Simulation summary

We ran r²SCAN on PdAu2Zn (space group I-4m2) and found that its lowest optical phonon at the zone centre (negative if imaginary) is 92.85 cm⁻¹, its resistivity from phonons at 300 K (in the basal plane) is 6.945 μΩ cm, its resistivity from phonons at 300 K (along c) is 3.332 μΩ cm, its electron-phonon coupling constant λ is 0.228 and its electrons' mean free path at 300 K is 22.35 nm.

When magnesium indium selenide (MgIn2Se4) (space group P-42m, no. 111) is calculated with PBEsol, the formation energy is -0.71 eV per atom.

We ran SevenNet-l3i5 (machine-learned potential) on copper(I) nitrate (CuNO3) (space group R-3c, no. 167) (remark: without LO-TO splitting) and found that its highest zone-center phonon frequency is 1161 cm⁻¹.

When CuCl3 (space group C2/m, no. 12) is calculated with HSE06+D3(BJ), the net magnetic moment is 0.00 μB per atom.

When MoPd2 (space group R-3m) is calculated with PET-MAD-S 1.6 (machine-learned potential), the volume is 15.3 Å³ per atom.

We ran mBEEF on K2PCl5 (space group I4mm, no. 107) and found that its theoretical band gap is 3.43 eV.

When MgZn3Te2SSe (space group Amm2, no. 38) is calculated with HSE06, the bulk modulus is 53 GPa.

We ran PBEsol on Sc2ZnGeN4 (space group I-4, no. 82) and found that its static dielectric constant is 12.3.